Simulation summary

| Crystal | Space group | System | lab value | Functional | Remark | Result |
|---|---|---|---|---|---|---|
| CCl3F3Si | C2/m | at 1 GPa | - | BEEF-vdW | - | theoretical band gap 6.20 eV |
| Ir6Ge2Si | P-62m | - | - | DFT-r2SCAN | - | volume 14.0 Å³ per atom |
| PbZn3Te4 | R3m | - | - | DFT-HSE06 | - | theoretical minimum direct band gap 1.877 eV |
| MnFe2SiGe | Pmm2 | - | - | PET-OMat-S (machine-learned potential) | - | formation energy per atom -0.19 eV per atom |
| Ba2CaNbSe6 | C2/m | - | - | SevenNet-0 (machine-learned potential) | - | min. optical phonon freq. at Γ (imag. as negative) 26.26 cm^-1 |
| C9H8BrNO2 | P-1 | - | - | r2SCANh | - | theoretical band gap 2.79 eV |
| CeSF | P4/nmm | -0.75% biaxial strain in the (001) plane | - | DFT-PBEsol | doubtful | DOS within ~0.2 eV of EF 2.224 states/eV per atom |
| SnPb12Si | R3m | - | - | DFT-PBEsol | - | DOS within ~0.4 eV of EF 0.299 states/eV per atom |
| Ca2WTiO6 | C2/m | - | - | DFT-HSE06 | - | volume 11.5 Å³ per atom |
| Sc2Au2Cd3 | R-3m | -2.4% biaxial strain in the (0001) plane | - | DFT-PBEsol | - | volume 19.4 Å³ per atom |
| Ti6CuTeSe | P-6 | - | - | DFT-HSE06 | - | volume 16.5 Å³ per atom |
| C20H14N2 | P-1 | at 1 GPa | - | r2SCAN+D3(BJ) | - | electron effective mass 2.52 m₀ |
| Ti3Ag3Pt2 | R-3m | - | - | DFT (LDA) | - | DOS within ~0.2 eV of EF 1.150 states/eV per atom |
| Gd2InO2 | I4/mmm | - | - | MVS | - | DOS within ~0.2 eV of EF 0.390 states/eV per atom; spin polarization around the Fermi energy 61.10 %; largest on-site spin moment 6.728 μ_B |
| K2MgCl2I2 | I4/mmm | at 1.5 GPa | - | MN12-SX | - | theoretical band gap 5.02 eV |
| RbLiH2Br2Cl2 | C2 | +2.4% uniaxial strain along [010] | - | DFT (LDA) | - | directionally averaged hole effective mass (harmonic mean) 1.886 m₀ |
| HgI | P6_3mc | at 0.5 GPa | - | DFT-PBEsol | doubtful | DOS within ~0.2 eV of EF 0.417 states/eV per atom; average band velocity magnitude at EF 3.533 10⁵ m/s |
| Zn3SnSe2Te2 | P4/mmm | - | - | DFT-PBEsol | - | volume 22.8 Å³ per atom |
| FeSeO | P2_1/c | at 15 GPa | - | SOGGA | - | volume 10.8 Å³ per atom |
| SnGeO3 | P-31m | - | - | rev-vdW-DF2 | - | volume 13.5 Å³ per atom |
| SnO | Pmn21 | - | SnO (P4/nmm): formation enthalpy -280.7 kJ/mol (298 K) | DFT (LDA) | doubtful: it includes the strain energy of another functional's geometry | formation energy per atom -1.39 eV per atom |
| Cs2PtSb2 | Cmcm | - | - | revTPSS | - | volume 39.3 Å³ per atom |
| Ni2Se3 | R-3m | on the lattice of Pt2Se3 | - | r2SCAN+rVV10 | - | DOS within ~0.2 eV of EF 0.490 states/eV per atom |
| Sc2Ni3MnGe4 | P-4m2 | on the lattice of Y2Ni3MnGe4 | - | DFT-PBEsol | doubtful | net spin moment 0.24 Bohr magnetons per atom |